perovskite SrTiO3 with 2 Er for Ti and 1 O vacancy in 4 formula units, lowest arrangement found, stress-free, space group Pm, pseudocubic axes a ≤ b ≤ c by DFT-PBEsol (remark: the same calculation in PBEsol on the r2SCAN+rVV10 structure missed its lab check) -> ε_∞ along a 4.50, high-frequency dielectric constant along b 4.60, clamped-ion dielectric constant in the c direction 4.17
gaseous C2Cl4, name: tetrachloroethylene by ωB97X-D3(BJ) -> bond length between C and Cl 1.708 Å, separation between the carbon atoms 1.334 Å
enol acetylacetone adsorbed on clean W(110), molecularly adsorbed at 0.88 per nm² by r2SCAN+rVV10 -> d_min(C_ads-W_surf) 2.20 Å, d_min(O_ads-W_surf) 2.01 Å, d_min(H_ads-W_surf) 2.04 Å, largest C-O bond length change upon adsorption 0.151 Å, largest change in carbon-carbon bond length on adsorption 0.091 Å, largest C-H bond length change upon adsorption 0.059 Å
monoclinic HfO2 (P21/c), interstitial H next to interstitial N, net spin 0 μB at charge 0 and 1 μB at charge -1 by HSE06 + one-dimensional multiphonon theory (remark: one charge is never the lowest (negative U); the host also self-traps holes; other routes probably dominate; such values missed their lab check badly, and real capture can be far faster) -> hole trapping cross-section at 300 K, direct multiphonon mechanism, trap charge -1 before capture 6.5e-19 cm², hole trapping cross-section at 150 K, direct multiphonon mechanism, trap charge -1 before capture 4.3e-19 cm², hole trapping cross-section at 450 K, direct multiphonon mechanism, trap charge -1 before capture 1.2e-18 cm², hole trapping coefficient at 300 K via direct multiphonon emission, trap charge state -1 prior to capture 4.3e-12 cm³/s, activation energy of the hole capture cross section near 300 K for charge state -1 0.03 eV
gas-phase dissociation YCl3(NCMe) → YCl3 + MeCN, NCMe: acetonitrile by ωB97M-V//ωB97X-D3(BJ) (remark: not checked against measurements) -> bond dissociation energy at 0 K 1.34 eV
AlMe2Cl adsorbed on bare Mo(110), coverage 0.89 per nm², reacted: split into AlC2H6 (on Mo) and Cl (on Mo), 1 Al-Cl bond opened by vdW-DF2 (remark: the same calculation in r2SCAN+rVV10 missed its lab check; counts from the monomer, though the vapour can be largely dimers; other products may be lower) -> reaction energy for chemisorption from the gas, with reaction at the surface (negative = exothermic) -1.46 eV
amorphous In-Zn mixed oxide with a molar In-to-Zn ratio of 1:2, In atom (bonded to 6 O; 3.75 Å from the defect) at an O vacancy holding one H (charge -1; as H on metal; the missing O was bonded to 4 In; nearest metals In at 1.9 Å, In at 2.2 Å, In at 2.3 Å, In at 2.7 Å and Zn at 2.9 Å) by DFT-r2SCAN (remark: not checked against measurements; a learned potential made the glass; it may ionize in a larger cell; metals trap two of the electrons, and in HSE06 such forms are almost never as stable as charge +1; without the cell's charged background, about 0.2 eV higher per unit of positive charge; with the core hole its sign may differ) -> ΔE_B(In 1s, initial state) with respect to the pristine-film In average -0.59 eV, ΔE_B(In 1s, initial state) with respect to the same site in the defect-free cell -0.21 eV
diffusion of the Si self-interstitial along the Σ5 (210)[001] symmetric tilt grain boundary in fluorite NiSi2 by DFT-PBEsol (remark: not checked against measurements; the defect's lowest form includes an antisite, and might come apart) -> lowest-direction migration energy relative to bulk -0.43 eV, migration barrier in the easiest direction minus the bulk's, plus the segregation energy -4.03 eV
amorphous indium gallium zinc oxide with an atomic ratio of In:Ga:Zn = 1:3:6, O atom (bonded to 1 Ga and 3 Zn; 3.94 Å from the defect) at interstitial H (charge -1; as a hydroxyl; nearest metals Zn at 2.4 Å, Zn at 2.4 Å, Zn at 2.6 Å, Zn at 2.7 Å and In at 2.7 Å) by DFT-r2SCAN (remark: such values missed their lab check; a learned potential made the glass; it may ionize in a larger cell; metals trap two of the electrons, and in HSE06 such forms are almost never as stable as charge +1) -> ¹⁷O C_Q 2.99 MHz, EFG asymmetry parameter η 0.87
reaction AlH2(dmap)* → AlH2* + dmap* on Cu(111), dmap: 1-dimethylamino-2-propoxide by harmonic transition-state theory on rev-vdW-DF2 (remark: this method missed its lab check on barriers; only an estimate, as no saddle converged; further bonds break past the saddle) -> 200 °C forward rate constant, log10(k/s⁻¹) -7.9, 300 °C forward rate constant, log10(k/s⁻¹) -4.3, 400 °C forward rate constant, log10(k/s⁻¹) -1.8, log10 k_b (s⁻¹ per site, unit coverages) at 300 °C 6.9, log10 γ at 300 °C, γ = reaction probability per gas-surface collision -8.0
SiO2 (amorphous, 4.1 surface OH per nm²), C atom (in a molecule with no bond to the surface; bonded to 2 H, C and I) of intact adsorbed EtI, adsorbed at an areal density of 0.69/nm² by r2SCAN ΔSCF on r2SCAN+rVV10 geometries (remark: its lab check passed, but had no case like this; one small patch, and a learned potential made the glass; the surface is metastable, as it has a lower form) -> C 1s core-electron binding energy (CEBE) from the adsorbate-free substrate's vacuum level on a scale anchored to one measured line 291.03 eV
amorphous In-Zn mixed oxide with a molar In-to-Zn ratio of 5:1, O atom (bonded to 3 In and 1 Zn at 2.01 to 2.35 Å), melt-quench model no. 1, without defects by HSE06 on r2SCAN geometries (remark: such values missed their lab check; a learned potential made the glass) -> ¹⁷O C_Q -2.01 MHz
Er-substituted m-phase HfO2 (P21/c) with an Er cation fraction of 6.25% and a compensating O-vacancy fraction of 1.56%, in-plane cell vectors of the polar phase's (111) plane scaled by 0% biaxial strain, own orientation of lowest energy, one special quasi-random Hf30Er2O63 cell by r2SCAN+rVV10 (remark: the monoclinic phase is strongly distorted) -> crystal volume per cation-sublattice site 35.15 Å3, average in-plane normal stress, (σ_1 + σ_2)/2, tension positive 3.3 GPa
GaAs (F-43m) with Se on 3.12% of the As sites (6.9×10²⁰ cm⁻³), periodic array of neutral dopants, at the undoped r2SCAN lattice, no spin-orbit coupling by DFT-r2SCAN (remark: not checked against measurements) -> L-valley offset from the conduction band edge in the undoped material 0.409 eV, change from undoped to doped in the band-edge-referenced energy of the L conduction valley 0.043 eV
intermediate of the gas-phase ligand exchange Ni(CH2CHCH2)Cp + AlH(CH3)2 → NiHCp + Al(CH2CHCH2)(CH3)2, singlet, with both the reactant and the product bonds by PW6B95-D3(BJ)//ωB97X-D3(BJ) (remark: not checked against measurements) -> H − H(separated reactants) at 298 K -81.3 kJ/mol
OH-terminated α-Al2O3(0001) with a bridging-OH coverage of 15.3 per nm², reaction O-SiMe3* + TiCl4 → O-TiCl3* + SiMe3Cl (inhibitor's displacement; following O-H* + SiMe3(NMe2) → O-SiMe3* + HNMe2; the grafted Si is bonded to one O of the surface), 1.37 nm² slab cell by HSE06-D3(BJ)//r2SCAN+rVV10 (remark: not checked against measurements; other bonds change too) -> net reaction energy including product desorption, from separated reactants to separated products 0.32 eV, ΔE_rxn from the separated reactants to the adsorbed products, prior to desorption -0.46 eV, desorption energy of the gaseous product 0.78 eV